Crystal, Space group, System, Theory, Remark, Result
an In dangling bond (backed by two P and one O) with added OH near the interface of Al2O3 on In-terminated InP(001), -, "0.3 Å into the InP from interface 2, the lower cation-terminated (001) face of InP against Al2O3", HSE06, one site in one model; shallow levels aren't counted; a lower structure may be missing; the passivant also bonds to other atoms, stable charge across the gap of InP 0.00 e
InP, #216, "ordered alloy formed by replacing 1 out of every 8 P atoms with As, neutral In8P7As supercell, space group F-43m, (111)[11-2] shear, all other stress components relaxed", PBEsol, -, true shear stress (at 1.4% shear strain) 0.34 GPa; true shear stress (at 3.5% shear strain) 0.81 GPa; true shear stress (at 7% shear strain) 1.52 GPa; true shear stress (at 10.5% shear strain) 2.13 GPa; true shear stress (at 14% shear strain) 2.64 GPa; true shear stress (at 17.5% shear strain) 3.05 GPa
O vacancy near the interface of an amorphous HfO2 layer on a WS2 monolayer, -, "6.1 Å into the amorphous HfO2 from interface 1, total charge 0, reaction: the O vacancy + H2 → 2 H on its cations", r2SCAN+rVV10, one path at one site in one model; the H2 is bound to the site; not checked against measurements, forward barrier 0.07 eV; reverse barrier 1.57 eV; reaction energy (final less initial state) -1.49 eV
the reaction Ru(Me-amd)2(CO)2* → Ru(Me-amd)2(CO)* + CO* on Ru(10-15) precovered with 5.9 Si per nm², -, "1.69 nm² cell, Me-amd: N,N'-dimethylacetamidinate", r2SCAN+rVV10//rev-vdW-DF2, "the same calculation in rev-vdW-DF2 missed its lab check on clean surfaces' barriers; no saddle, as the path falls straight to the products", energy of the proposed path's top relative to the gas-phase reactant -3.13 eV
α-cristobalite SiO2(101) with single silanols (one OH per surface Si) at 4.9 per nm², -, "reaction O-Ni(C5H5)* + H2S → O-Ni(SH)* + CpH (co-reactant's ligand exchange; following O-H* + NiCp2 → O-Ni(C5H5)* + CpH; the grafted Ni is bonded to one O of the surface), cell cross-section 1.63 nm² parallel to the surface", transition-state theory on HSE06-D3(BJ)//r2SCAN+rVV10, r2SCAN+rVV10 missed its lab check on barriers; a spin crossing wasn't calculated, "log10 of the rate of crossing the barrier in s⁻¹ (from the gas at 1 Torr, per free site, 100 °C) -12.7; log10 of the rate of crossing the barrier in s⁻¹ (from the gas at 1 Torr, per free site, 200 °C) -9.7; log10 of the rate of crossing the barrier in s⁻¹ (from the gas at 1 Torr, per free site, 300 °C) -7.8; log10 of the rate of crossing the barrier in s⁻¹ (from the gas at 1 Torr, per free site, 400 °C) -6.4"
Si vacancy near the interface of a HfO2/SiO2 stack on Si(110), -, "6.5 Å into the silicon beneath its SiO2-covered top (110) surface (interface 1), position bonded to 4 Si", TASK, one site in one model; a nearby site is lower; a lower state of another sort isn't counted; a broken-symmetry spin state; the same calculation in HSE06 missed its lab check, transition level above valence band of Si (0/-1) 0.55 eV
fluorinated (001) surface of monoclinic HfO2 with a bridging F coverage of 7.6 nm⁻², -, "intact adsorbed pyridine, surface coverage 0.95 nm⁻²", r2SCAN on r2SCAN+rVV10 geometries, "one of several forms of this termination; the surface is metastable, as it has a lower form", shift of the vacuum level by the adsorbate (relative to the adsorbate-free surface) -1.30 eV
a-Ga-Zn-O (cation ratio Ga:Zn = 5:1), -, "Ga atom (bonded to 4 O; 3.61 Å from the defect) at an O vacancy (charge +2; the missing O was bonded to 3 Ga; nearest metals Ga at 1.9 Å, Ga at 2.6 Å, Ga at 2.8 Å, Ga at 3.0 Å and Ga at 3.0 Å)", r2SCAN, such values missed their lab check; a learned potential made the glass; includes a lasting rearrangement of the glass, quadrupole coupling C_Q of ⁷¹Ga 18.3 MHz; field-gradient asymmetry η 0.86
tetragonal ordered Mg0.5Zn0.5Se, #115, "Sb dopant on a Mg site, ordered phase of the alloy", r2SCAN+rVV10 with HSE06 band edges, -, zero phonon line (hole capture at charge 0) 2.08 eV; relaxation energy (hole capture at charge 0) 0.76 eV; mean phonon energy (hole capture at charge 0) 15 meV; lower bound on the Huang Rhys factor (hole capture at charge 0) 52.1; classical barrier to nonradiative capture (hole capture at charge 0) 0.57 eV; emission width at 300 K (hole capture at charge 0) 0.47 eV
bare Si(001) slab with the (2×1) reconstruction, -, "band of the antisymmetric C-H stretch of CH3 bonded to Ge (2 modes per cell) at the reacting site after the step GeH3CH3(g) → GeH2CH3* + H* (at the two atoms of one dimer (bare Si and bare Si)), cell covering 2.4 square nanometres", PBEsol, "not checked against measurements; the product may have lower forms; rough, from few k-points", "infrared intensity (per cell, summed over both in-plane directions) 3.1 km/mol"
a-In-Zn-O (cation ratio In:Zn = 2:1), -, "O atom (bonded to 3 In at 2.04 to 2.09 Å) (the lower in coupling of 2 such), defect-free, melt-quenched sample 3", r2SCAN, such values missed their lab check; a learned potential made the glass, quadrupole coupling C_Q of ¹⁷O 5.03 MHz; field-gradient asymmetry η 0.22
exchange reaction RuOF4(g) + AlH(CH3)2(g) → RuH(O)F3(g) + Al(CH3)2F(g), -, -, transition-state theory with Eckart tunneling on ωB97M-V//ωB97X-D3(BJ), "not checked against measurements; a far lower saddle may exist; overstated, as the saddle lies below the reactants", "log10 of the rate constant in cm³ molecule⁻¹ s⁻¹ (100 °C, high-pressure limit) -10.4; log10 of the rate constant in cm³ molecule⁻¹ s⁻¹ (200 °C, high-pressure limit) -11.3; log10 of the rate constant in cm³ molecule⁻¹ s⁻¹ (300 °C, high-pressure limit) -11.8; log10 of the rate constant in cm³ molecule⁻¹ s⁻¹ (400 °C, high-pressure limit) -12.1"